* HgZnSeS [R3m]: AMSET without the carriers' screening of phonons (r²SCAN's bands fitted to HSE06's, with spin-orbit coupling) AMSET-calculated hole mobility μh at 600 K 11 cm² V⁻¹ s⁻¹, maximum p-type power factor at 600 K from AMSET 14.5 μW/(cm K²), S (AMSET, p = 10¹⁹ cm⁻³, T = 600 K) 426 μV/K, peak p-type ZT at 600 K with an assumed lattice thermal conductivity 0.46, hole mobility μh at 600 K along the second-highest-mobility axis (AMSET) 13 cm² V⁻¹ s⁻¹, hole POP scattering rate at 600 K (undoped crystal) 206.1 per ps
* B-type yttrium sesquioxide: DD-r²SCANH with spin-orbit coupling computed energy gap 6.70 eV [measured: Y2O3 (Ia-3): band gap = 5.6 eV (approximate value)]
* trigonal BiIn₃Te₂(011̄1) slab [P3̄m1]: r²SCAN+rVV10 surface energy per unit area 0.50 J/m2
* Zn2TiON2 [Cmc21]: Slack's formula on r²SCAN's elastic constants lattice thermal conductivity estimated with the Slack equation at 300 K 3.8 W/mK